Simulation summary

c-C(CHCH$_2$)CCCHCH/Ru(10$\bar{1}$5) / rev-vdW-DF2 / d$_{min}$(C–Ru), adsorbate C to surface Ru 2.02 Å / longest carbon-carbon bond length in the adsorbate 1.47 Å